Simulation summary

WMoO6 (Pmma) / PBE / maximum distance from W to its first-shell neighbors 1.913 Å
WGeSi2O8 (C2/m), +0.5% uniaxial strain along [010] / PBEsol / maximum distance from W to its first-shell neighbors 1.977 Å / mean strain normal to the load axis -0.147 %
TaW3Si8 (C2/m), +2% uniaxial strain along [100] / PBE / maximum distance from W to its first-shell neighbors 2.712 Å / mean strain normal to the load axis -0.352 %
NbWN2Cl2 (Cm), +1.2% biaxial strain in the (100) plane / PBE+D3(BJ) / maximum distance from W to its first-shell neighbors 1.988 Å / out-of-plane strain normal to (100) 0.106 %
W3Mo4 (Fmmm), +0.8% biaxial strain in the (001) plane / PBE / maximum distance from W to its first-shell neighbors 2.771 Å / out-of-plane strain normal to (001) -0.700 %
ordered W0.75Mo0.25C (Amm2), +2.25% uniaxial strain along [100] / PBE / maximum distance from W to its first-shell neighbors 2.220 Å / mean strain normal to the load axis -0.468 %
MnP-type WP, +1% uniaxial strain along [100] / PBE / maximum distance from W to its first-shell neighbors 2.558 Å / mean strain normal to the load axis -0.282 %
ferberite (FeWO4), -2% uniaxial strain along [001] / PBEsol / maximum distance from W to its first-shell neighbors 2.106 Å / mean strain normal to the load axis 0.633 %
NbWMo5 (Fmm2), -0.8% uniaxial strain along [001] / PBEsol / maximum distance from W to its first-shell neighbors 2.735 Å / mean strain normal to the load axis 0.265 %
W6Mo (Fmmm), -0.75% uniaxial strain along [010] / PBEsol / maximum distance from W to its first-shell neighbors 2.741 Å / mean strain normal to the load axis 0.214 %
VWC2 (Pmm2), -1.5% biaxial strain in the (001) plane / r2SCAN / maximum distance from W to its first-shell neighbors 2.163 Å / out-of-plane strain normal to (001) 1.018 %
W2Nb3 (Fmmm), +2% biaxial strain in the (001) plane / PBEsol / maximum distance from W to its first-shell neighbors 3.268 Å / out-of-plane strain normal to (001) -2.192 %
NbW2ReS8 (Pmm2) / r2SCAN+D3(BJ) / maximum distance from W to its first-shell neighbors 2.416 Å
TaW3S8 (Pmm2) / r2SCAN+D3(BJ) / maximum distance from W to its first-shell neighbors 2.414 Å
WMoS4 (Pm), -2.4% biaxial strain in the (001) plane / PBE+D3(BJ) / maximum distance from W to its first-shell neighbors 2.745 Å / out-of-plane strain normal to (001) 2.449 %
Ta2WMoS8 (Cm), +0.8% biaxial strain in the (001) plane / r2SCAN+D3(BJ) / maximum distance from W to its first-shell neighbors 2.425 Å / out-of-plane strain normal to (001) -0.348 %